[DFT-r2SCAN] amorphous Ga-Zn-O with Ga:Zn = 2:1, O atom (bonded to 2 Ga and 1 Zn; 3.39 Å from the defect) at an O vacancy holding two H (charge +2; as one H on metal and a hydroxyl; the missing O was bonded to 2 Ga and 1 Zn; nearest metals Ga at 1.8 Å, Ga at 1.9 Å, Zn at 3.2 Å, Ga at 3.4 Å and Ga at 3.5 Å) (remark: such values missed their lab check; a learned potential made the glass): ¹⁷O quadrupole coupling constant (C_Q) = 5.55 MHz, η (EFG) = 0.83
[LAK on r2SCAN geometries] a-InGaZnO (In:Ga:Zn = 2:3:1), O atom (neighbours In at 2.07 Å (which has 5 O), In at 2.13 Å (6 O), In at 2.15 Å (6 O), In at 2.54 Å (4 O); 3.6 Å from the defect) at an O vacancy holding one H (charge -1; as H on metal; the missing O was bonded to 1 In and 2 Ga; nearest metals Ga at 1.7 Å, In at 1.8 Å, Ga at 2.1 Å, Ga at 3.0 Å and Ga at 3.5 Å) (remark: such values missed their lab check; a learned potential made the glass; the structure isn't a minimum in HSE06; metals trap two of the electrons, and in HSE06 such forms are almost never as stable as charge +1; includes a lasting rearrangement of the glass): ¹⁷O quadrupole coupling constant (C_Q) = 2.11 MHz, η (EFG) = 0.30
[LAK on r2SCAN geometries] amorphous Ga-Zn-O with Ga:Zn = 1:1, O atom (neighbours Ga at 1.87 Å (which has 4 O), Ga at 1.90 Å (3 O), Zn at 2.05 Å (4 O); 2.06 Å from the defect) at an O vacancy (charge 0; the missing O was bonded to 2 Ga and 1 Zn; nearest metals Ga at 1.4 Å, Zn at 1.9 Å, Ga at 2.0 Å, Ga at 3.3 Å and Ga at 3.4 Å) (remark: such values missed their lab check; a learned potential made the glass): ¹⁷O quadrupole coupling constant (C_Q) = 5.66 MHz, η (EFG) = 0.36
[LAK on r2SCAN geometries] InGaZnO4 (amorphous), O atom (of a hydroxyl; neighbours In at 2.05 Å (which has 6 O), In at 2.12 Å (6 O); H at 0.978 Å; 0.98 Å from the defect) at interstitial H (charge +1; as a hydroxyl; nearest metals Ga at 2.3 Å, In at 2.5 Å, Zn at 2.5 Å, In at 2.8 Å and In at 3.4 Å) (remark: such values missed their lab check; a learned potential made the glass; includes a lasting rearrangement of the glass; the sign means little, as η is near 1): ¹⁷O quadrupole coupling constant (C_Q) = -6.66 MHz, η (EFG) = 1